Formula & Space group & Method & Result \\
\hline
TcNa$_3$KO$_5$ & C2/m & r2SCAN meta-GGA & quadrupole coupling size (Tc) 70.0 MHz; highest NQR line (Tc) 10.9 MHz \\
TiRuAs & P-62m & r2SCAN meta-GGA & quadrupole coupling size (Ru) 34.0 MHz; highest NQR line (Ru) 9.36 MHz \\
Cs$_6$SI$_2$Cl$_2$ & C2/m & r2SCAN+rVV10 & quadrupole coupling size (I) 14.3 MHz; highest NQR line (I) 4.15 MHz; field gradient Vzz (Cl) 0.197 ×10²¹ V/m²; field gradient's asymmetry (Cl) 0.47; quadrupole coupling size (Cl) 0.389 MHz; highest NQR line (Cl) 0.202 MHz \\
Cu$_2$HfMg & P4/mmm & r2SCAN meta-GGA & quadrupole coupling size (Hf) 527 MHz; highest NQR line (Hf) 113 MHz; field gradient Vzz (Cu) 0.45 ×10²¹ V/m²; field gradient's asymmetry (Cu) 0.00; quadrupole coupling size (Cu) 2.37 MHz; highest NQR line (Cu) 1.19 MHz \\
NaCrCl4 & C2/c & r2SCAN+U+rVV10 & quadrupole coupling size (Cr) 4.80 MHz; highest NQR line (Cr) 2.40 MHz \\
VK$_2$F$_5$ & Immm & r2SCAN+U & quadrupole coupling size (V) 9.50 MHz; highest NQR line (V) 2.03 MHz \\
Al$_2$Ag$_5$Ba & Immm & r2SCAN meta-GGA & quadrupole coupling size (Al) 7.05 MHz; highest NQR line (Al) 1.95 MHz \\
Pd$_4$Zr$_3$Ge$_2$Si$_2$ & Immm & r2SCAN meta-GGA & quadrupole coupling size (Ge) 41.8 MHz; highest NQR line (Ge) 6.96 MHz; field gradient Vzz (Si) -1.72 ×10²¹ V/m²; field gradient's asymmetry (Si) 0.28 \\
Rb2InTiBr6 & P21/c & r2SCAN+U+rVV10 & quadrupole coupling size (In) 16.1 MHz; highest NQR line (In) 2.68 MHz; field gradient Vzz (Ti) 8.36 ×10²¹ V/m²; field gradient's asymmetry (Ti) 0.22; quadrupole coupling size (Ti) 50.0 MHz; highest NQR line (Ti) 10.7 MHz \\
1T-zirconium(IV) sulfide & - & r2SCAN+rVV10 & quadrupole coupling size (S) 0.149 MHz; highest NQR line (S) 0.075 MHz \\
Al$_2$IrTi$_3$C & Fd$\bar{3}$m & r2SCAN meta-GGA & quadrupole coupling size (Al) 2.13 MHz; highest NQR line (Al) 0.639 MHz; field gradient Vzz (C) -0.28 ×10²¹ V/m²; field gradient's asymmetry (C) 0.00 \\
Ga$_2$Ag$_5$Ba & Immm & r2SCAN meta-GGA & quadrupole coupling size (Ga) 23.5 MHz; highest NQR line (Ga) 13.2 MHz \\
Ag$_2$YGe$_2$ & I4/mmm & r2SCAN meta-GGA & quadrupole coupling size (Ge) 22.3 MHz; highest NQR line (Ge) 3.71 MHz \\
Al$_7$InSr$_2$ & P$\bar{4}$m2 & r2SCAN meta-GGA & quadrupole coupling size (In) 161 MHz; highest NQR line (In) 26.8 MHz \\
Mg$_2$EuSi$_2$ & I4/mmm & r2SCAN meta-GGA & quadrupole coupling size (Mg) 2.68 MHz; highest NQR line (Mg) 0.803 MHz; field gradient Vzz (Si) 2.69 ×10²¹ V/m²; field gradient's asymmetry (Si) 0.00 \\
MgNi5Sb & P4/mmm & r2SCAN meta-GGA & quadrupole coupling size (Sb) 79.3 MHz; highest NQR line (Sb) 23.8 MHz \\
MgKAsI$_6$ & P312 & r2SCAN+rVV10 & quadrupole coupling size (Mg) 0.057 MHz; highest NQR line (Mg) 0.017 MHz; field gradient Vzz (As) 0.008 ×10²¹ V/m²; field gradient's asymmetry (As) 0.00; quadrupole coupling size (As) 0.058 MHz; highest NQR line (As) 0.029 MHz \\
RbCsSe & Pnma & r2SCAN+rVV10 & quadrupole coupling size (Rb) 7.52 MHz; highest NQR line (Rb) 4.04 MHz; field gradient Vzz (Se) 0.68 ×10²¹ V/m²; field gradient's asymmetry (Se) 0.49 \\
In$_2$Rh$_4$SrGe$_4$ & I$\bar{4}$2m & r2SCAN meta-GGA & quadrupole coupling size (Ge) 90.0 MHz; highest NQR line (Ge) 15.0 MHz \\
Rb$_4$H$_2$IBr & P2/m & r2SCAN+rVV10 & quadrupole coupling size (Br) 29.5 MHz; highest NQR line (Br) 14.9 MHz \\
ZrAuKSe$_3$ & P2$_1$/m & r2SCAN+rVV10 & quadrupole coupling size (Zr) 20.3 MHz; highest NQR line (Zr) 5.83 MHz \\
Rb2NaTl3Br6 & C2/m & r2SCAN+rVV10 & quadrupole coupling size (Na) 0.878 MHz; highest NQR line (Na) 0.450 MHz \\
BaAsH & P2$_1$/m & r2SCAN+rVV10 & quadrupole coupling size (As) 210 MHz; highest NQR line (As) 105 MHz; field gradient Vzz (H) 1.29 ×10²¹ V/m²; field gradient's asymmetry (H) 0.01; quadrupole coupling size (H) 0.089 MHz; highest NQR line (H) 0.067 MHz \\
LiMoP2O7 & P21 & r2SCAN+U & quadrupole coupling size (Mo) 0.968 MHz; highest NQR line (Mo) 0.265 MHz \\
C7H6FNO & P21/c & r2SCAN+rVV10 & quadrupole coupling size (N) 2.86 MHz; highest NQR line (N) 2.41 MHz; field gradient Vzz (F) 27.2 ×10²¹ V/m²; field gradient's asymmetry (F) 0.20 \\
GaY$_3$N$_2$ & P6$_3$/mmc & r2SCAN meta-GGA & quadrupole coupling size (N) 0.103 MHz; highest NQR line (N) 0.077 MHz \\
HfLaSb & I4/mmm & r2SCAN+rVV10 & quadrupole coupling size (Hf) 628 MHz; highest NQR line (Hf) 120 MHz; field gradient Vzz (Sb) 2.21 ×10²¹ V/m²; field gradient's asymmetry (Sb) 0.00; quadrupole coupling size (Sb) 29.1 MHz; highest NQR line (Sb) 8.72 MHz \\
Ag$_3$Pd$_2$La & P6/mmm & r2SCAN meta-GGA & quadrupole coupling size (Pd) 110 MHz; highest NQR line (Pd) 33.1 MHz; field gradient Vzz (Ag) 10.6 ×10²¹ V/m²; field gradient's asymmetry (Ag) 0.64 \\
Al$_2$GaPtSr & I4mm & r2SCAN meta-GGA & quadrupole coupling size (Ga) 2.50 MHz; highest NQR line (Ga) 1.25 MHz; field gradient Vzz (Al) 1.75 ×10²¹ V/m²; field gradient's asymmetry (Al) 0.28; quadrupole coupling size (Al) 6.19 MHz; highest NQR line (Al) 1.83 MHz \\
Zn$_3$Sr$_2$Ba$_2$ & R$\bar{3}$m & r2SCAN meta-GGA & quadrupole coupling size (Sr) 23.8 MHz; highest NQR line (Sr) 3.97 MHz \\
NaK$_3$Rb$_2$Br$_6$ & C2/m & r2SCAN+rVV10 & quadrupole coupling size (Na) 0.368 MHz; highest NQR line (Na) 0.190 MHz \\
PuLi$_2$Cs$_2$O$_6$ & R$\bar{3}$m & r2SCAN meta-GGA & quadrupole coupling size (Li) 0.404 MHz; highest NQR line (Li) 0.202 MHz; field gradient Vzz (O) 5.29 ×10²¹ V/m²; field gradient's asymmetry (O) 0.04; quadrupole coupling size (O) 3.28 MHz; highest NQR line (O) 0.983 MHz \\